Q: What does LDA give for niobium at the tantalum position (Nb_Ta) (site 1 of 2) in Ta₂MoSi₂C₅ (No. 156) (25% Nb doping)?
A: The density of states within about 0.4 eV of the Fermi level is 0.446 states/eV per atom.

Task: estimate the HISS+SOC result for a (010) slab of La₂Fe₂Al₂C (lanthanum iron aluminum carbide) (No. 12) (slab thickness = 4.2 Å).
Answer: calculated band gap 0.00 eV